According to r²SCAN on r²SCAN+rVV10 geometries, a C atom (bonded to 3 H and In, and to Hf of the surface) of intact adsorbed InMe3 on F-terminated amorphous HfO2 (6.7 F nm⁻²) (surface concentration Γ = 0.84 nm⁻²) (remark: one small patch, and a learned potential made the glass; the surface is metastable, as it has a lower form) has a Bader charge of C (ground state) of -0.49 e, a Bader charge of C (with the core hole, counting its charge) of -1.24 e and an adsorbate's gain of Bader electrons with the core hole (which overstates the charge transfer) of 0.15.